Simulation summary

compound  system  functional  remark  final-state component of the O 1s CLS (referenced to the substrate line) [eV]
hydroxylated wurtzite ZnO(0001), with 5.6 bridging OH per nm²  surface O atom (bonded to H and 2 Zn; accepting an H bond from O; 0.2 Å above the adsorbate-free surface's top heavy atom) beside the adsorbed product of the step O-H* + GaEt3 → O-GaEt2* + C2H6, coverage 0.92 per nm²  r2SCAN ΔSCF on r2SCAN+rVV10 geometries  its lab check passed, but had no case like this; the slab has an unscreened polarization field; the product may have lower forms  1.01